Simulation summary

At the DFT-HSE06 level, ZrPtGe2 in P4/nmm shows a formation energy per atom of -0.73 eV atom⁻¹. According to PET-OMat-S (machine-learned potential), MgCd₄S₃Te₂ in I4̄m2 has a polycrystalline shear modulus in the Voigt-Reuss-Hill approximation of 15.42 GPa, a Hill Young's modulus EH of 41.44 GPa, an elastic stiffness coefficient c11 of 71.09 GPa, an elastic stiffness coefficient c12 of 24.48 GPa, an elastic stiffness coefficient c13 of 37.83 GPa and an elastic stiffness coefficient c33 of 55.22 GPa. According to DFT-r2SCAN, BaCdGa₂Al in I4̄m2 has a lowest Γ-point phonon frequency excluding acoustic modes (imaginary reported as negative) of 70.67 cm⁻¹. According to DFT-PBEsol, HfCu₃ in Pm3̄m (keeping the VCu₃ lattice) has a lowest Γ-point phonon frequency excluding acoustic modes (imaginary reported as negative) of 104.4 cm⁻¹. According to SCAN, Pd₂Cu₃In₃ in P6̄2m (remark: doubtful: it includes the strain energy of another functional's geometry) has a formation energy per atom of -0.18 eV atom⁻¹. According to SG4, TaRuGe in P6̄m2 has a density of states within about 0.2 eV of the Fermi energy of 0.492 states/eV per atom, a mean magnitude of the group velocity on the Fermi surface of 5.874 10⁵ m/s, an unscreened plasma energy averaged over polarisation directions of 5.734 eV, an ab-plane unscreened plasma frequency of 5.065 eV, a Drude ħω_p (c-axis component) of 6.880 eV and a product of resistivity and electron mean free path, averaged over directions of 9.742 10⁻¹⁶ Ω m². At the DFT-HSE06 level, InBiS₄ in P2/c shows a CBM effective mass of 0.26 m0. At the DFT-PBEsol level, Pt₇Pd in Fm3̄m shows a lowest Γ-point phonon frequency excluding acoustic modes (imaginary reported as negative) of 94.36 cm⁻¹. At the TASK level, Ga₂B₃P₅ in Imm2 shows a hole effective mass (harmonic mean over directions) of 0.337 m0. At the DFT-PBEsol level, MoAlSi in P3₂12 shows an intrinsic resistivity at 300 K of 42.7 micro-ohm cm. According to BEEF-vdW, Cd3ZnS3Te in P3m1 (+1.5% biaxial strain in the (0001) plane) (remark: without LO-TO splitting) has a highest optical phonon frequency at Γ of 297 cm⁻¹. At the DFT (LDA) level, CaZrO₃ in R3̄ (remark: doubtful) shows a hole effective mass (harmonic mean over directions) of 2.490 m0. At the HSEsol level, Ru5Si in P2/m shows a volume of 13.0 Å³/atom. At the r2SCAN+SOC level, B2 ScCo shows a largest atomic spin magnetic moment of 1.112 μB and a magnitude of the largest atomic orbital magnetic moment of 0.037 μB. According to DFT-r2SCAN, Sc₆Sn₂SiTe₃ in C2/m (at 1.5 GPa) has a density of states within about 0.4 eV of the Fermi energy of 0.244 states/eV per atom. At the DFT-PBEsol level, BaAuZn₂ in R3̄m shows a lowest Γ-point phonon frequency excluding acoustic modes (imaginary reported as negative) of 33.13 cm⁻¹. According to DFT-r2SCAN, SrCaRh₄Sn₄ in Cmmm (+1.5% [001] uniaxial strain) has a maximum first-shell Sn–neighbour separation r_max of 2.941 Å and an average strain perpendicular to the loading direction of -0.411 %. According to SevenNet-l3i5 (machine-learned potential), InGa₄As₃Sb₂ in R3m has a formation energy per atom of -0.22 eV atom⁻¹. According to GFN1-xTB (tight binding), TiWS2Se2 in Cm (remark: doubtful: it relaxed to a cell whose proportions differ from the given one's by over 8%) has a computed band gap of 0.00 eV. At the rev-vdW-DF2 level, Au₂MgZnAs₂ in P4̄m2 shows a volume of 20.2 Å³/atom. At the DFT (LDA) level, TiIr₂In in P4/mmm (keeping the ScIr₂In lattice) shows a density of states within about 0.2 eV of the Fermi energy of 0.722 states/eV per atom and a mean magnitude of the group velocity on the Fermi surface of 3.147 10⁵ m/s. According to BEEF-vdW, WC-type ZrSe has a lowest Γ-point phonon frequency excluding acoustic modes (imaginary reported as negative) of 222.4 cm⁻¹. According to DFT-r2SCAN, 33R-SiC in R3m (+1.5% (0001) biaxial strain) has a strain component in the direction normal to (0001) of -0.259 %. According to mBEEF, InAl₃NSb₃ in R3m has a volume of 24.4 Å³/atom. According to DFT-r2SCAN, Ru₃CuAl₂ in P4/mmm has a volume of 13.1 Å³/atom. At the WC level, B3 BeSe (-0.5% (001) biaxial strain) shows a computed band gap of 3.70 eV. Experimentally, unstrained BeSe (F-43m) has a band gap of 4.2 eV. According to MACE-MPA-0 (machine-learned potential), Mg3ZnSeTe3 in Pm has a formation energy per atom of -0.86 eV atom⁻¹. According to r2SCANh, Mg3BN3 in P4/mmm (at 16 GPa) has a computed smallest valence-to-conduction band gap at the same k-point of 1.414 eV. At the PET-OMat-S (machine-learned potential) level, Cu₂Sn in Fm3̄m shows a volume of 18.5 Å³/atom. According to rVV10, 1T-NiTe₂ in P3̄m1 has a density of states within about 0.2 eV of the Fermi energy of 0.589 states/eV per atom and a mean magnitude of the group velocity on the Fermi surface of 5.407 10⁵ m/s. At the DFT-HSE06 level, LaYIn₂S₆ in Pmn2₁ shows a computed band gap of 2.48 eV. At the DFT (LDA) level, BaRh₃Ge₂ in P6/mmm (remark: doubtful: the k-mesh, or the interpolation on it, may be too coarse) shows a density of states within about 0.2 eV of the Fermi energy of 0.278 states/eV per atom.